Computed values

Compound; Symmetry; System; Theory; Remark; Result
GaAs; F-43m; Sb on Ga's site at the coherent twin boundary on (111), a rotation twin, charge 0, relative to its site in the bulk; HSE06 on r²SCAN geometries (VASP); not checked against measurements; "site energy (1.2 Å from the fault's middle towards the anion face, in hexagonal stacking) -0.074 eV; site energy (2.0 Å from the fault's middle towards the cation face, in cubic stacking) -0.180 eV"
SiC; P63mc; Al on C's site at the triple Shockley stacking fault (5,3) on (0001), 4H polytype, Zhdanov numbers counted towards the Si face, charge -1, relative to its cubic site in the bulk on the polar fault's lower-energy side; r²SCAN (VASP); "not checked against measurements; uncertain by about 0.01 eV from the potential step across the fault"; "site energy (0.9 Å from the fault's middle towards the cation face, in cubic stacking) 0.010 eV; site energy (1.6 Å from the fault's middle towards the anion face, in cubic stacking) 0.110 eV; site energy (3.5 Å from the fault's middle towards the cation face, in hexagonal stacking) 0.061 eV; site energy (4.1 Å from the fault's middle towards the anion face, in cubic stacking) 0.158 eV; site energy (14.2 Å from the fault's middle towards the anion face, in hexagonal stacking) 0.304 eV"
Ge; Fd-3m; Si substituting for Ge at an extrinsic stacking fault (ESF) on (111), charge 0, relative to its site in the bulk; r²SCAN (VASP); not checked against measurements; "site energy (1.2 Å from the fault's middle, in cubic stacking) -0.009 eV; site energy (2.0 Å from the fault's middle, in hexagonal stacking) 0.010 eV; site energy (4.5 Å from the fault's middle, in hexagonal stacking) 0.010 eV; site energy (5.3 Å from the fault's middle, in cubic stacking) -0.004 eV; site energy (8.6 Å from the fault's middle, in cubic stacking) 0.000 eV"
Cu; Fm-3m; indium as a solute on the (100) face, unreconstructed, with the step along [011], on the vicinal (9 -1 1) surface with terraces 11.4 Å wide, one In per 7.6 Å of step, relative to In in place of a top-layer Cu atom in the terrace's middle; PBEsol; not checked against measurements; "site energy (in place of a step-edge Cu atom) -0.05 eV; site energy (in place of a top-layer Cu atom at the step's foot) 0.28 eV; site energy (attached to the step as an adatom, with the extra Cu atom at the bulk's energy) 0.10 eV; site energy (as an adatom on the terrace, with the extra Cu atom at the bulk's energy) 0.46 eV"
Si; P63/mmc; substitutional Ge on the Si site at the I3 (T2) (0001) stacking fault, charge 0, relative to its site in the bulk; PBEsol on rescaled r²SCAN geometries (VASP); not checked against measurements; "site energy (1.2 Å from the fault's middle, in hexagonal stacking) -0.006 eV; site energy (2.0 Å from the fault's middle, in cubic stacking) 0.013 eV"
BP; F-43m; silicon on a phosphorus site at a coherent twin boundary (CTB) on (111), a rotation twin, charge -1, relative to its site in the bulk on the polar fault's lower-energy side; PBEsol on rescaled r²SCAN geometries (VASP); "not checked against measurements; uncertain by about 0.005 eV from the potential step across the fault"; "site energy (1.0 Å from the fault's middle towards the cation face, in hexagonal stacking) -0.057 eV; site energy (1.6 Å from the fault's middle towards the anion face, in cubic stacking) 0.015 eV"
Al; Fm-3m; magnesium on an aluminum site at a coherent twin boundary (CTB) on (111), relative to its site in the bulk; RPBE on rescaled r²SCAN geometries (VASP); not checked against measurements; "site energy (0.0 Å from the fault's middle, in hexagonal stacking) 0.009 eV; site energy (2.3 Å from the fault's middle, in cubic stacking) -0.028 eV"
InAs; F-43m; Ca_In at the (111) intrinsic stacking fault, charge -1, relative to its site in the bulk on the polar fault's lower-energy side; HSE06 on r²SCAN geometries (VASP); "not checked against measurements; uncertain by about 0.005 eV from the potential step across the fault"; "site energy (0.4 Å from the fault's middle towards the cation face, in hexagonal stacking) -0.066 eV; site energy (3.1 Å from the fault's middle towards the anion face, in hexagonal stacking) -0.043 eV"